DFT results

Cs3ErAs2 (010) (space group Pccm) by DFT (r2SCAN) → γ_surf 0.1 J/m^2
Eu3GaO (010) (space group Imma) by DFT (r2SCAN) → γ_surf 0.7 J/m^2